Calculated properties

rhombohedral ScAlO₃ (scandium orthoaluminate) (R3c) by LDA -> mean electron mass 2.64 m_e
cubic CuSnBi (F-43m) by PBEsol -> energy of formation 0.06 eV/atom
tetragonal CoPt₄ (I4/m) by revTPSS -> density of states within about 0.4 eV of the Fermi level 1.230 states/eV per atom, spin polarisation near the Fermi level -23.39 %, largest spin moment on one atom 2.046 μB
Ir3Zn (P4/mmm) by SevenNet-l3i5 (machine-learned potential) -> bulk modulus 188 GPa